First-principles data

| crystal | space group | system | expt. | method | remark | result |
|---|---|---|---|---|---|---|
| 1T-SnSe2 | P-3m1 | - | formation enthalpy = -124.7 kJ/mol (298 K) | LDA | - | formation energy per atom -0.35 eV atom⁻¹ |
| SnMoS4 | - | atomically thin sheet | - | r2SCAN | - | conduction band minimum below the vacuum level 5.89 eV |
| Ni6AgAl2 | Fmmm | - | - | PBEsol | - | mean atomic volume 11.6 A^3/atom |
| In3AlGa2P3Sb3 | No. 157 | - | - | r2SCAN | - | directionally averaged hole effective mass (harmonic mean) 0.148 m₀; Hill shear modulus 33.25 GPa; Young's modulus E in the Hill approximation 84.28 GPa; elastic stiffness coefficient c11 109.5 GPa; elastic stiffness coefficient c12 40.53 GPa |
| Mg2Cd8S6TeSe3 | No. 6 | at 4 GPa | - | rev-vdW-DF2 | - | theoretical E_g (direct) 0.779 eV |
| Hf4AuGeC2 | No. 187 | (0001) biaxial strain, ε = +3% | - | rev-vdW-DF2 | - | DOS within ~0.2 eV of E_F 0.476 states/eV per atom |
| RbIn2GaI4 | No. 10 | - | - | PBEsol | - | formation energy per atom -0.76 eV atom⁻¹ |
| Mg2HgSe3 | No. 12 | - | - | PET-MAD-S 1.6 (machine-learned potential) | - | Hill shear modulus 27.98 GPa; Young's modulus E in the Hill approximation 72.86 GPa; Poisson's ratio (Hill) 0.302; longitudinal acoustic velocity (polycrystalline average) 4.006 km s⁻¹; transverse acoustic velocity v_T in polycrystalline form 2.133 km s⁻¹; Debye temperature Θ_D from the average sound velocity 253.7 K |
| La2PdZnSb2O2 | No. 115 | keeping the La2PdZnAs2O2 lattice | - | r2SCAN | - | ⟨d_NN⟩ 2.492 Å; mean bond length between the Sb site and its 4 nearest neighbours 2.630 Å |
| MgLa2SiSe6 | R-3 | - | - | r2SCAN | - | theoretical E_g (direct) 0.875 eV |
| CuAl3As2S2 | P-4m2 | - | - | HSE06 | - | formation energy per atom -0.77 eV atom⁻¹ |
| WCo2 | No. 12 | - | - | optB88-vdW | - | DOS within ~0.2 eV of E_F 1.107 states/eV per atom |
| GaAs5Se6Te3 | P3m1 | -1.5% biaxial strain in the (0001) plane | - | r²SCAN+D3(BJ) | doubtful: the gap is so narrow that the bands may be crossed or inverted | theoretical E_g (direct) 0.648 eV |
| MgAg2ZrSe4 | No. 82 | keeping the MgAg2TiSe4 lattice | - | HSE06 | - | Debye temperature Θ_D from the average sound velocity 138.9 K |
| HgPbSTe | No. 160 | - | - | optB88-vdW | - | formation energy per atom -0.20 eV atom⁻¹ |
| Ba2CuO2Cl2 | No. 139 | keeping the Sr2CuO2Cl2 lattice | - | r²SCAN+rVV10 | - | ⟨d_NN⟩ 2.444 Å; mean bond length between the Ba site and its 4 nearest neighbours 2.657 Å |